Simulation summary

RPBE//rev-vdW-DF2 predicts that the reaction Ti(N(CH3)2)2* + H* → Ti(N(CH3)2)* + HN(CH3)2* on Al-terminated Al3Ti(110) (remark: this method puts whole depositions too far uphill; the program warned about an electronic state) has a reaction energy with each species adsorbed separately of 0.47 eV. r²SCAN+rVV10 gives the reaction MoOF4 → MoOF3* + F* at a full inhibitor layer of aniline (bound by aniline → C6H6N* + ½ H2; 2.6 per nm²), less one molecule per cell, on clean Mo(110) surface (1.54 nm² supercell) (remark: not checked against measurements) an energy of the adsorbed products relative to the separated reactants of -5.07 eV. r²SCAN+rVV10//rev-vdW-DF2 gives the reaction Ir(CH2CHCH2)3* + H* → Ir(CH2CHCH2)2* + CH3CHCH2* on Ir(211) (remark: this method puts whole depositions too far uphill) a reaction energy with each species adsorbed separately of -0.51 eV. optB88-vdW//r²SCAN+rVV10 predicts that the reaction Ru(cymene)(chd) → Ru(chd)* + cymene* (Ru(cymene)(chd) = (1,3-cyclohexadiene)(p-cymene)ruthenium) on bare C54-TiSi2(001) slab (1.57 nm² supercell) (remark: not checked against measurements; other bonds change too; the slab has a lower form) has an E(adsorbed products) − E(separated reactants), with the surface annealed of -3.55 eV. optB88-vdW//rev-vdW-DF2 predicts that CHNH(ads) → HCN(ads) + H(ads) on NiSi(010) (Ni/Si termination, b < a < c) (remark: not checked against measurements) has a reaction energy with each species adsorbed separately of 0.22 eV. r²SCAN+rVV10//rev-vdW-DF2 predicts that the reaction Ru(hfac)2(CO)2* + H* → Ru(hfac)(CO)2* + Hhfac* on Ru(0001) (Hhfac: hexafluoroacetylacetone (enol), hfac: hexafluoroacetylacetonate) (remark: this method puts whole depositions too far uphill) has a reaction energy with each species adsorbed separately of -1.16 eV. RPBE//rev-vdW-DF2 predicts that breakdown of CCCCC already adsorbed on Al-terminated Al3Ta(110) into CCCC* and adsorbed C (remark: not checked against measurements) has a reaction energy with each species adsorbed separately of 1.05 eV. RPBE//rev-vdW-DF2 gives the reaction Ni(EtCp)* → Ni(cyclo[C(CHCH3)CHCHCHCH])* + H* on Al/Ni-terminated NiAl(110) (remark: this method puts whole depositions too far uphill) a reaction energy with each species adsorbed separately of 0.87 eV. r²SCAN+rVV10 gives the reaction Ru(tmm)(CO)3 → Ru(tmm)(CO)2* + CO (Ru(tmm)(CO)3 = tricarbonyl(trimethylenemethane)ruthenium) at a full inhibitor layer of benzoic acid (bound by PhCOOH + NH2* → C7H5O2* + NH3; 4.3 per nm²), less one molecule per cell, on amorphous Si3N4 with 4.3 NH2 and 4.3 NH per nm² (1.16 nm² cell) (remark: not checked against measurements; its edge-sharing tetrahedra may be unusually reactive; one patch of a glass that a learned potential made; the slab has a lower form) an energy of the adsorbed products relative to the separated reactants of 1.65 eV and a reaction energy between isolated reactants and isolated products of 1.83 eV. RPBE//rev-vdW-DF2 gives CH2NH2* → CH2* + NH2* on the N-terminated ε-TaN(10-11) surface (remark: not checked against measurements) a reaction energy with each species adsorbed separately of -1.32 eV. rev-vdW-DF2 gives splitting of CCCCC* into CCC* + C2* on the mixed aluminum/rhodium-terminated RhAl(110) surface (remark: not checked against measurements) a reaction energy with each species adsorbed separately of 0.37 eV. optB88-vdW//r²SCAN+rVV10 gives the reaction O-H* + AsH3 → O-AsH2* + H2 on amorphous SiO2 dried to 1.4 free OH per nm², with strained Si atoms exposed (1.45 nm² supercell) (remark: not checked against measurements; one patch of a glass that a learned potential made; the slab has a lower form) an energy of the adsorbed products relative to the separated reactants of 0.01 eV, a reaction energy between isolated reactants and isolated products of 0.05 eV and a reaction energy for desorption of the gaseous product of 0.04 eV. rev-vdW-DF2//r²SCAN+rVV10 gives the reaction [C4H9S]* + MoCl5 → Cl* + [C4H9S]MoCl4 at a full inhibitor layer of butanethiol (bound by BuSH + OH* → C4H9S* + H2O; 5.7 per nm²) on Co native oxide surface model: wurtzite CoO(0001), 5.7 OH/nm², all bridging (1.40 nm² supercell) (remark: not checked against measurements; in the adsorbed product the ligand only bridges to the surface; its electronic state is in doubt; other bonds change too; this method nearly closes the oxide's gap) an energy of the adsorbed products relative to the separated reactants of 1.18 eV. rev-vdW-DF2 gives the elementary step OC(O)C(O)O* → 2CO2* on the Cu(111) surface (remark: not checked against measurements) a reaction energy with each species adsorbed separately of -0.87 eV. RPBE//rev-vdW-DF2 predicts that the reaction Al(CH3CH(CH2)CH3)3I* + Cu* → Al(CH3CH(CH2)CH3)2I* + Cu(CH3CH(CH2)CH3)* on Al-terminated θ-CuAl2(001) (remark: this method puts whole depositions too far uphill; the surface itself rearranges) has a reaction energy with each species adsorbed separately of -0.49 eV. r²SCAN+rVV10//rev-vdW-DF2 gives the reaction MoO2(NH2)Cl* → MoO2(NH2)* + Cl* on Mo/N-terminated β-Mo2N(001) (remark: this method puts whole depositions too far uphill) a reaction energy with each species adsorbed separately of 0.54 eV. RPBE//rev-vdW-DF2 gives the reaction Ti(CH3CH(CH3)O)2(NH2)* + H* → Ti(CH3CH(CH3)O)(NH2)* + CH3CH(CH3)OH* on N/Ti-terminated TiN(100) (remark: this method puts whole depositions too far uphill) a reaction energy with each species adsorbed separately of 0.95 eV. HSE06-D3(BJ)//r²SCAN+rVV10 predicts that the reaction F* + SiMe3(NMe2) → NMe2* + SiMe3F (SiMe3(NMe2) = (dimethylamino)trimethylsilane) on amorphous HfO2 with 6.7 F per nm² (1.19 nm² cell) (remark: not checked against measurements; one patch of a glass that a learned potential made; the slab has a lower form) has an energy of the adsorbed products relative to the separated reactants of -0.50 eV, a reaction energy between isolated reactants and isolated products of -0.02 eV and a reaction energy for desorption of the gaseous product of 0.48 eV. RPBE//rev-vdW-DF2 gives the reaction Al(CH2CHCH2)(CH3)2* → Al(CH3)2* + CH2CHCH2* on Al/Ir-terminated IrAl(110) (remark: this method puts whole depositions too far uphill) a reaction energy with each species adsorbed separately of -0.46 eV. optB88-vdW//rev-vdW-DF2 predicts that bond scission in adsorbed AlH3(N(CH3)3) yielding the adsorbates AlH3 and N(CH3)3 on the Ni(111) facet (remark: this method puts whole depositions too far uphill) has a reaction energy with each species adsorbed separately of 0.70 eV. rev-vdW-DF2//r²SCAN+rVV10 predicts that the reaction MoCl5 → MoCl4* + Cl* at a full inhibitor layer of methanesulfonic acid (bound by MeSO3H → CH3SO3* + ½ H2; 6.1 per nm²), less one molecule per cell, on clean W(110) surface (1.48 nm² supercell) (remark: not checked against measurements; the inhibitors move aside, over an unknown barrier) has an energy of the adsorbed products relative to the separated reactants of -1.50 eV. ωB97M-V//r²SCAN+rVV10 with a CCSD(T) cluster correction gives the reaction H(g) + SiH3* → SiH2* + H2(g) (abstraction by a radical) at a surface Si atom at a step's edge on otherwise H-covered 4H-SiC(000-1) with bilayer steps (a neighbouring Si bears H, 2.62 nm² cell) (remark: not checked against measurements) an energy of the separated products relative to the separated reactants of -0.77 eV, a reaction energy from separated reactants to adsorbed products, before desorption of -0.81 eV and an energy cost of desorbing the gaseous product from the surface of 0.04 eV. RPBE//rev-vdW-DF2 predicts that surface decomposition of CH3CN* to CH2CN* + H* on the Si termination of CoSi2(111) (remark: not checked against measurements) has a reaction energy with each species adsorbed separately of 0.57 eV. r²SCAN+rVV10//rev-vdW-DF2 gives loss of one H atom from adsorbed CH3CH2CH2 to the surface, forming CH3CH2CH* and H*, on Si-terminated MoSi2(112) in the tetragonal phase (remark: not checked against measurements) a reaction energy with each species adsorbed separately of 0.37 eV. optB88-vdW//rev-vdW-DF2 predicts that the splitting of surface-bound CCCC into 2 surface-bound C2 fragments on silicon-terminated NiSi2(111) (remark: not checked against measurements; the surface itself rearranges) has a reaction energy with each species adsorbed separately of 0.28 eV. HSE06-D3(BJ)//r²SCAN+rVV10 with a CCSD(T) cluster correction predicts that the reaction H(g) + H* → H2(g) (abstraction by a radical) at a surface Ge atom on (111) face of germanium capped with hydrogen atoms (1.25 nm² surface cell) (remark: not checked against measurements) has an energy of the separated products relative to the separated reactants of -1.44 eV, a reaction energy from separated reactants to adsorbed products, before desorption of -1.47 eV and an energy cost of desorbing the gaseous product from the surface of 0.03 eV. rev-vdW-DF2//r²SCAN+rVV10 gives the reaction O-H* + MoO2Cl2 → O-MoO2Cl* + HCl (first ligand exchange) on hydroxylated bixbyite In2O3(111) surface with a bridging OH density of 3.4 nm⁻² (1.78 nm² surface cell) (remark: not checked against measurements) an energy of the separated products relative to the separated reactants of -0.84 eV, an energy of the separated products relative to the separated reactants, at the best site found of -0.96 eV, a reaction energy from separated reactants to adsorbed products, before desorption of -1.11 eV and an energy cost of desorbing the gaseous product from the surface of 0.27 eV. optB88-vdW//rev-vdW-DF2 predicts that the reaction HN(CH3)2* → N(CH3)2* + H* on Si-terminated IrSi(011) (axes b < a < c) (remark: not checked against measurements) has a reaction energy with each species adsorbed separately of 0.21 eV. rev-vdW-DF2 gives the reaction Co(tmeda)Cl* → CoCl* + tmeda* on Al/Co-terminated CoAl(110) (tmeda: tetramethylethylenediamine) (remark: this method puts whole depositions too far uphill; the program warned about an electronic state) a reaction energy with each species adsorbed separately of 0.16 eV. optB88-vdW//rev-vdW-DF2 gives surface decomposition of CH3N* to CH2N* + H* on the Si termination of Mo5Si3(110) (remark: not checked against measurements) a reaction energy with each species adsorbed separately of 0.32 eV.